K2TlAsCl6 (space group R3) by LDA => ΔEf -1.5 eV per atom